Calculated properties

Crystal & System & Theory & Remark & Result \\
\hline
elementary step CHCCCH* → CHCCC* + H* at the Al/Ru-terminated (110) surface of RuAl & - & rev-vdW-DF2 & this method missed its lab check & activation barrier relative to the adsorbed reactant 0.86 eV; TS energy vs. gas-phase reactant -3.28 eV \\
hydrogen-covered Si(001) (2×1 reconstruction, lateral strain +1.5%) & neutral Sb atom on Si's site, 2.44 nm² cell & HSE06-D3(BJ)//r2SCAN+rVV10 & a state is metallic, and so sensitive to the k-mesh; its electronic state is in doubt; its k-points omit Γ, so the gap may be too wide & calculated gap of the thin slab with its surface states (with Sb in the third atomic layer (between the dimer rows)) 0.10 eV; highest occupied level of the slab (with Sb in the third atomic layer (between the dimer rows), relative to vacuum) -3.58 eV; lowest unoccupied level of the slab (with Sb in the third atomic layer (between the dimer rows), relative to vacuum) -3.48 eV; calculated gap of the thin slab with its surface states (with Sb in the third atomic layer (under a dimer row)) 0.12 eV; highest occupied level of the slab (with Sb in the third atomic layer (under a dimer row), relative to vacuum) -3.62 eV; lowest unoccupied level of the slab (with Sb in the third atomic layer (under a dimer row), relative to vacuum) -3.50 eV \\
initially bare rutile GeO$_{2}$(110) surface at HBr coverage of 0.9 nm⁻² & 1.07 nm² cell & r2SCAN+rVV10 & sensitive to the slab's thickness & highest occupied energy level in the top half of the slab with respect to vacuum -7.96 eV; conduction band edge of the slab's upper half on the absolute (vacuum) scale -5.79 eV \\
GaP(001)-(2×2), H-covered & neutral Se atom on P's site, one H on each dimer, 1.18 nm² cell & r2SCAN+rVV10 & this method missed its lab check & E$_{seg}$ (atomic layer 9 → 3, negative = favorable) -0.21 eV; subsurface segregation energy from the ninth to the fifth atomic plane (negative if favourable) -0.05 eV; E$_{seg}$ from atomic layer 9 to atomic layer 7 (negative if favourable) -0.06 eV \\